Simulation summary

At the WC level, HO3Zr2 (Pn-3m, #224) (remark: doubtful) shows an average DOS within approximately ±0.4 eV of the Fermi level of 0.539 states/eV per atom.
At the GGA-PBEsol level, a neutral P monovacancy (V_{P}) in OP2Zr6 (C2/m, #12) (27-atom host supercell) shows an average DOS within approximately ±0.4 eV of the Fermi level of 0.742 states/eV per atom.